Simulation summary

Calculations on the Ge–Hg pair (neutral atoms, isolated) (lowest electronic state found, relative to the separate atoms) with scalar-relativistic ωB97M-V (remark: not checked against measurements) yield an interatomic potential at 1.4 Å of 34.78 eV, an interatomic potential at 1.5 Å of 22.26 eV, an interatomic potential at 1.6 Å of 14.17 eV, an interatomic potential at 1.8 Å of 5.473 eV, an interatomic potential at 2 Å of 1.786 eV and an interatomic potential at 2.2 Å of 0.273 eV. Calculations on the Mo–Cs pair (neutral atoms, isolated) (lowest electronic state found, relative to the separate atoms) with scalar-relativistic r2SCAN (remark: not checked against measurements) yield an interatomic potential at 0.35 Å of 8729.3 eV, an interatomic potential at 0.4 Å of 6013.8 eV, an interatomic potential at 0.45 Å of 4335.9 eV, an interatomic potential at 0.5 Å of 3224.2 eV, an interatomic potential at 0.6 Å of 1848.2 eV and an interatomic potential at 0.7 Å of 1073.1 eV. Calculations on the N–Hf pair (neutral atoms, isolated) (lowest electronic state found, relative to the separate atoms) with scalar-relativistic PBE0 (remark: not checked against measurements) yield an interatomic potential at 0.2 Å of 8006.8 eV, an interatomic potential at 0.25 Å of 4871.3 eV, an interatomic potential at 0.3 Å of 3167.1 eV, an interatomic potential at 0.35 Å of 2127.3 eV, an interatomic potential at 0.4 Å of 1464.5 eV and an interatomic potential at 0.45 Å of 1035.8 eV. With scalar-relativistic Hartree-Fock, we obtain for the Ir–Pb pair (neutral atoms, isolated) (lowest electronic state found, relative to the separate atoms) (remark: not checked against measurements; lacks spin-orbit coupling, which matters here) an interatomic potential at 1.2 Å of 160.4 eV, an interatomic potential at 1.3 Å of 106.1 eV, an interatomic potential at 1.4 Å of 70.62 eV, an interatomic potential at 1.5 Å of 46.41 eV, an interatomic potential at 1.6 Å of 30.45 eV and an interatomic potential at 1.8 Å of 12.71 eV.